RuCo₂Ni₂Si₁₀ [I4mm] | PBE | DOS within ~0.4 eV of EF 0.290 states/eV per atom
In₆NSb₅ [P4̄m2] | PBE | DOS within ~0.4 eV of EF 0.173 states/eV per atom
TiTaSi₄ [C2/m], biaxially strained by +0.5% in the (001) plane | PBEsol | DOS within ~0.4 eV of EF 0.411 states/eV per atom | strain energy per atom 0.500 meV per atom | mean in-plane stress (negative in compression) 1.176 GPa
Hf₂TiN₃ [C2/c] | WC | DOS within ~0.4 eV of EF 0.372 states/eV per atom
MoV₃O₈ [C2/m], under biaxial strain of +1.5% in the (001) plane, other dimensions fixed | r²SCAN | DOS within ~0.4 eV of EF 0.424 states/eV per atom | spin polarization near the Fermi level 95.89 % | maximum site-projected spin moment 1.260 μ_B | mean in-plane stress (negative in compression) 7.437 GPa
CdCoO2 [Pmmm], at 4.5 GPa | vdW-DF-C09 | DOS within ~0.4 eV of EF 0.853 states/eV per atom | maximum site-projected spin moment 2.421 μ_B
Ba₂YTi₃O₈ [P4/mmm] | PBEsol | DOS within ~0.4 eV of EF 0.316 states/eV per atom
NbReS₂Te₂ [Pmn2₁] | r2SCAN+D3(BJ) | DOS within ~0.4 eV of EF 0.317 states/eV per atom
Cr₃CuZn₄ [Im3̄m] | LDA | DOS within ~0.4 eV of EF 0.672 states/eV per atom | maximum site-projected spin moment 2.844 μ_B
SnPbGeSi [Pmm2], biaxially strained by +3% in the (001) plane | PW91 | DOS within ~0.4 eV of EF 0.112 states/eV per atom
Y₂Sc₅N₇ [Immm], sheared by +1.5% between the [010] and [001] axes | PBEsol | DOS within ~0.4 eV of EF 0.042 states/eV per atom | strain energy per atom 1.243 meV per atom | shear stress 2.194 GPa
Sb₂PI [P3m1] | PBE+D3(BJ) | DOS within ~0.4 eV of EF 0.433 states/eV per atom
Co₂Li₁₁ [I4̄3m] | LAK (remark: not the ground state) | DOS within ~0.4 eV of EF 0.602 states/eV per atom | spin polarization near the Fermi level -49.58 % | maximum site-projected spin moment 2.063 μ_B
VTi3Si8 [Pmm2] | r²SCAN | DOS within ~0.4 eV of EF 0.327 states/eV per atom
Hf₂Zr₄CB₅ [P3m1] | rSCAN | DOS within ~0.4 eV of EF 0.480 states/eV per atom
HfNb₃O₈ [Cm], lattice parameters set to HfTi₃O₈ values | PBEsol | DOS within ~0.4 eV of EF 0.337 states/eV per atom
PbSi11 [P3m1] | PBE | DOS within ~0.4 eV of EF 0.120 states/eV per atom
W₃MoSi₈ [P2/m], +2.4% strain along [001], no Poisson relaxation | PBEsol | DOS within ~0.4 eV of EF 0.135 states/eV per atom | strain energy per atom 11.19 meV per atom | uniaxial normal stress (compression negative) 10.87 GPa
TaNbCN [P6̄] | PBE | DOS within ~0.4 eV of EF 0.369 states/eV per atom
K₂W₃O₉ [P3̄m1], -1.5% uniaxial strain parallel to [112̄0] | PBEsol | DOS within ~0.4 eV of EF 0.163 states/eV per atom | strain energy per atom 2.639 meV per atom | uniaxial normal stress (compression negative) -4.309 GPa
TaWMo₂N₂ [P2₁/m] | PBE | DOS within ~0.4 eV of EF 0.329 states/eV per atom
WSiC2 [Cm], -2.4% biaxial strain in the (001) plane | SCAN | DOS within ~0.4 eV of EF 0.306 states/eV per atom
TaSiC₂ [P6₃mc] | TPSS | DOS within ~0.4 eV of EF 0.348 states/eV per atom
Ag2Cu7Sn2Sb [P3m1] | WC | DOS within ~0.4 eV of EF 0.222 states/eV per atom
Li₂FeTe₂ [P4̄m2], spin polarization neglected | r²SCAN | DOS within ~0.4 eV of EF 0.894 states/eV per atom
Ni₃O₄ spinel | PBE | DOS within ~0.4 eV of EF 0.622 states/eV per atom
AuAg [R3̄m] | PBE+D3 | DOS within ~0.4 eV of EF 0.313 states/eV per atom
HfRuTi₂O₈ [C2/m] | TPSS | DOS within ~0.4 eV of EF 0.387 states/eV per atom | spin polarization near the Fermi level -13.77 % | maximum site-projected spin moment 0.339 μ_B
Ti₂TaC₂Si [P6₃mc], biaxially strained by +1.5% in the (0001) plane | PBE | DOS within ~0.4 eV of EF 0.340 states/eV per atom | mean in-plane stress (negative in compression) 4.545 GPa
HgAgBrI [P3m1] | LDA (remark: doubtful) | DOS within ~0.4 eV of EF 0.528 states/eV per atom
VTaSe₄ [P6̄m2], spin polarization neglected | r²SCAN (remark: doubtful) | DOS within ~0.4 eV of EF 0.701 states/eV per atom
NiIrCo [P3m1], +4.5% shear strain between [0001] and [11-20] | PBEsol (remark: doubtful) | DOS within ~0.4 eV of EF 1.410 states/eV per atom | maximum site-projected spin moment 1.609 μ_B | strain energy per atom 9.191 meV per atom | shear stress 5.431 GPa